DFT results

Calculations on Li2NiIn in F-43m with DFT-r2SCAN yield a density of states within about 0.2 eV of the Fermi energy of 0.439 states/eV per atom and an average Fermi velocity of 7.182 10⁵ m/s.
Calculations on In3NPAs in P3m1 with DFT-PBE yield a density of states within about 0.2 eV of the Fermi energy of 0.119 states/eV per atom.
Calculations on a 2D sheet of SnGa2Te4 with DFT-PBE yield a density of states within about 0.2 eV of the Fermi energy of 0.299 states/eV per atom.
With DFT-PBE, we obtain for Zr3Mo3Bi2 in R32 ((0001) plane strained biaxially by -3%, remaining dimensions unchanged) (remark: doubtful) a density of states within about 0.2 eV of the Fermi energy of 0.572 states/eV per atom.